Calculated properties

crystal, space group, functional, E_f [eV atom⁻¹], expt.
Ba4SbTe2F7, R3m, HSE06+D3, -3.22, -
KCu2F5, Cmmm, DFT (r2SCAN), -2.15, -
Ba4Ge, Pm-3m, DFT (r2SCAN), -0.24, -
monoclinic CuF₂, P2₁/c, r2SCAN+rVV10, -1.85, "formation enthalpy = -128.8 kcal/mol (single crystal, 298.15 K, fluorine combustion calorimetry)"
BaPtGa, Pnma, DFT (PBE), -0.73, -
CrGa₂S₄, C2/m, r2SCAN+rVV10, -0.84, -
ScBr₃, R-3, r2SCAN+rVV10, -1.95, formation enthalpy = -743.1 kJ/mol (298 K)
PdPb, Pm-3m, DFT (PBEsol), -0.15, -
Li₇Si₂, P-6m2, DFT (r2SCAN), -0.23, -
Bi₃Ba₂Li, P4/nmm, r2SCAN+rVV10, -0.86, -
Ti3HgN, Pm-3m, DFT (r2SCAN), -0.97, -
Sc₃CS₂, R-3m, DFT (r2SCAN), -1.72, -
Na₂Al₂O₇B₂, P-31c, DFT (r2SCAN), -2.77, -
SnPd₄Mg₂Si, P4/mmm, DFT (r2SCAN), -0.64, -
Pt₂KS₃, R-3m, DFT (r2SCAN), -0.81, -
PtLi₂P, R3m, DFT (r2SCAN), -0.81, -
TaAlBa₂O₆, Fm-3m, DFT (r2SCAN), -3.30, -
Y2SnSbTe2, P-4m2, DFT (r2SCAN), -1.20, -
Sn₂CaCl₆, P-31m, DFT (r2SCAN), -1.62, -
AlCa₂Si₃, Fmmm, DFT (r2SCAN), -0.39, -
RhKO₂, R-3m, DFT (r2SCAN), -1.28, -
Nb₄Ba₂CsN₈, I4/mmm, DFT (r2SCAN), -1.07, -
Zn₂CaLi₂As₂, R-3m, DFT (r2SCAN), -0.74, -
β-CuI, P-3m1, r2SCAN+rVV10, -0.18, "CuI (marshite, F-43m): formation enthalpy = -67.8 kJ/mol (298 K)"
Zn(ClO2)2, P-1, DFT (r2SCAN), -0.26, -
MoCoLi₃O₅, P-1, r2SCAN+U, -2.00, -
MgTb₆O₆Cl₈, P-3m1, DFT (r2SCAN), -3.27, -
Rb2HgSe2, Pbam, r2SCAN+rVV10, -1.00, -
IrF₄, Fdd2, optB86b-vdW, -1.45, -
Pd₄Mg₂Si, P4/mmm, DFT (r2SCAN), -0.63, -
Ni₂La₃Ge₃, R-3m, DFT (r2SCAN), -0.73, -
Ti2NH, P3m1, DFT (r2SCAN), -1.31, -